Simulation summary

Compound & Space group & Case & Method & Remark & Result & experimental value \\
\hline
LiGaCl$_4$ & P2$_1$/c & - & r²SCAN+D4 & - & average volume per atom 23.8 Å³ per atom & - \\
BiVO$_4$ & Cc & non-spin-polarized & r²SCAN+D3 & - & mass density 7.23 g/cm3 & BiVO4 (pucherite, Pbcn): density = 6.69 g/cm³ \\
NaLi$_4$InO$_4$ & P2/m & - & r²SCAN+rVV10 & - & formation energy from the elements -1.95 eV per atom & - \\
Pt$_2$Si & I4/mmm & - & GGA-PBEsol & - & intrinsic (phonon-limited) resistivity along the easy transport direction at 300 K 3.47 μΩ·cm; ratio of the largest to the smallest principal resistivity 1.35; Ziman resistivity ρ$_e$-ph at T = 77 K 0.79 μΩ·cm; relative temperature coefficient of the electron-phonon resistivity, d(ln ρ)/dT, at 300 K 0.36 % per K; electron mean free time in the Drude model at 300 K 22.1 fs; plasma frequency (PBEsol) 7.26 eV & - \\
LiBeF$_3$ & R-3 & - & r²SCAN+rVV10 & - & mass density 2.03 g/cm3; signed distance to the hull of all other phases (positive above) 60 meV per atom; cohesive energy 4.99 eV per atom & - \\
ordered In$_{0.5}$Ga$_{0.5}$Te & Pm & - & r²SCAN & - & electron effective mass 0.29 m_e & - \\
Sc2V3Si4 & P41212 & - & r²SCAN & - & average volume per atom 14.8 Å³ per atom & - \\
CsCl-type CoGa & - & - & r²SCAN, from the optical spectrum & - & ω$_p$,intra 4.63 eV & - \\
LaTe$_2$O$_5$Cl & Amm2 & - & r²SCAN+rVV10 & without LO-TO splitting & highest optical phonon frequency at Γ 690 cm^-1 & - \\
CaGaTeBr$_3$ & P3m1 & - & r²SCAN+D3 & - & average volume per atom 32.5 Å³ per atom & - \\
SbBO3 & Pc & - & r²SCAN & - & ion-clamped dielectric constant 3.34 & - \\
Cs$_2$KRhCl$_6$ & Fm-3m & - & HSE & - & calculated E$_{gap}$ 3.44 eV & - \\
ordered Hf$_{0.5}$Zr$_{0.5}$O$_2$ & P2$_1$/c & - & r²SCAN & - & total magnetic moment per atom 0.00 Bohr magnetons per atom & - \\
CsAg$_2$PS$_4$ & I-42m & - & r²SCAN+rVV10 & - & average volume per atom 23.9 Å³ per atom & - \\
ordered Hg$_{0.25}$Zn$_{0.75}$Se & Pmm2 & - & r²SCAN+rVV10, averaged at 300 K & - & ⟨m$_h$*⟩ 0.57 m_e & - \\
LiMgInSn & P4mm & - & GGA-PBEsol & - & total magnetic moment per atom 0.00 Bohr magnetons per atom & - \\
Pt$_5$InP & P4/mmm & - & r²SCAN & - & mass density 16.88 g/cm3; cohesive energy 5.39 eV per atom; electronic DOS g(E$_F$) 0.177 per eV per atom & - \\
NiAs-type TiAs & P63/mmc & - & r²SCAN & - & solar absorptivity of a planar surface 51 %; plasmonic figure of merit −ε′/ε″ at 800 nm 0.00; reflectivity at 800 nm 45 %; daylight transmittance at a film thickness of 10 nm 29 % & - \\
Cr$_3$Pt & Pm-3n & - & BEEF-vdW & - & largest atom-resolved magnetic moment 2.02 Bohr magnetons; saturation magnetic polarisation J$_s$ 0.00 T; modulus of the electron spin polarization P(E$_F$) 0.0 %; FM stabilisation energy against the most favourable competing order -144 meV per magnetic atom & - \\
YBC & Pnnm & - & r²SCAN & - & mass density 4.37 g/cm3; signed distance to the hull of all other phases (positive above) 25 meV per atom; electronic DOS g(E$_F$) 0.23 per eV per atom & - \\
LuHSe & P63/mmc & carriers: holes & a model fitted to full electron-phonon transport (PBEsol, on bands fitted to HSE06's) & - & p-type PF_max (averaged over directions, model fitted to full electron-phonon matrix elements) 8.2 μW/(cm K²) & - \\
SrGeI$_4$ & P2$_1$/m & - & r²SCAN+rVV10 & - & mass density 4.60 g/cm3; signed distance to the hull of all other phases (positive above) 22 meV per atom; cohesive energy 3.07 eV per atom & - \\
half-Heusler LiMgBi & F-43m & - & r²SCAN+rVV10 & - & mass density 5.18 g/cm3; signed distance to the hull of all other phases (positive above) -78 meV per atom; cohesive energy 2.52 eV per atom & - \\
LuTiN$_2$ & R-3m & - & a learned potential, which relaxed it where DFT didn't & - & volume V from ML-potential-only geometry optimization 11.13 Å³ per atom; MLFF formation energy at the MLFF-optimized geometry -1.823 eV per atom; ML-predicted energy above hull at the ML-relaxed geometry 98 meV per atom & - \\